Crystal, Space group, Case, Functional, Remark, Result
α-Al2O3, R-3c, "C on O's site next to Ge on Al's site, charge 0, spin 1/2, about C1 symmetry, nucleus: O with 4 Al at 1.86 to 1.99 Å, 2.74 Å from the atom with the most spin, mean of 2 alike", r2SCAN on HSE06 geometries, in a test radical the isotropic part was over 25% off the all-electron value, ¹⁷O isotropic hyperfine coupling constant -28.4 MHz; electron–nuclear dipolar coupling constant T for ¹⁷O (A∥ = A_iso + 2T) -6.49 MHz
polar orthorhombic hafnium(IV) oxide, "Pca21, #29", "Ti on the Hf site next to interstitial H, charge +2, spin 1/2, about C1 symmetry, nucleus: O with 1 Ti at 1.89 Å and 2 Hf at 2.23 to 2.55 Å, 2.23 Å from the atom with the most spin", HSE06, the electron may be partly the host's own, ¹⁷O isotropic hyperfine coupling constant -51.8 MHz; electron–nuclear dipolar coupling constant T for ¹⁷O (A∥ = A_iso + 2T) -72.6 MHz; ¹⁷O NQCC -6.68 MHz; ηQ 0.48; site spin magnetisation (Voronoi-cell integration) 0.457 electrons; integrated s spin density inside the atomic PAW sphere 0.010 electrons
monoclinic ZrO2, P21/c, "Mo on Zr's site, charge 0, spin 1, about C1 symmetry, nucleus: O with 1 Mo at 2.12 Å and 3 Zr at 2.16 to 2.26 Å, 2.12 Å from the atom with the most spin", HSE06, -, ¹⁷O isotropic hyperfine coupling constant -0.18 MHz; electron–nuclear dipolar coupling constant T for ¹⁷O (A∥ = A_iso + 2T) -2.52 MHz; ¹⁷O NQCC -2.09 MHz; ηQ 0.26; site spin magnetisation (Voronoi-cell integration) 0.044 electrons; p-orbital spin population in the atom's PAW sphere 0.012 electrons
ordered Hf0.5Zr0.5O2, "Pc, #7", "Al on the Hf site next to N on the O site, polar orthorhombic phase, Hf and Zr in alternate (001) planes, charge +1, spin 1/2, on the O site with 2 Hf and 1 Zr at a mean 2.11 Å, about C1 symmetry, nucleus: O with 1 Al at 1.92 Å and 2 Zr at 2.05 to 2.14 Å, 2.66 Å from the atom with the most spin", HSE06, -, ¹⁷O isotropic hyperfine coupling constant -5.53 MHz; electron–nuclear dipolar coupling constant T for ¹⁷O (A∥ = A_iso + 2T) -3.23 MHz; ¹⁷O NQCC 1.73 MHz; ηQ 0.69; site spin magnetisation (Voronoi-cell integration) 0.018 electrons; integrated s spin density inside the atomic PAW sphere 0.001 electrons